With r2SCAN, we obtain for Bi3O14SbSr4 [C2/m] an average electron effective mass of 0.31 m_e.
With sX-LDA, we obtain for C2H6Cd [P21/c] a calculated minimum direct band gap of 4.321 eV.
Calculations on Se12Ti3Zr [Cm] (-0.5% [100] uniaxial strain) with HSE06+D3 yield a calculated minimum direct band gap of 0.916 eV, a strain energy of 0.248 meV atom⁻¹ and a longitudinal stress in uniaxial tension (+) or compression (−) of -0.491 GPa.
With HSE06, we obtain for GeP4SnZn2 [P1] a mass per unit volume of 4.330 g/cm3, a ⟨dNN⟩ of 2.368 angstrom, a lattice constant a of 6.776 angstrom, a lattice parameter b of 6.781 angstrom and a c of 12.45 angstrom.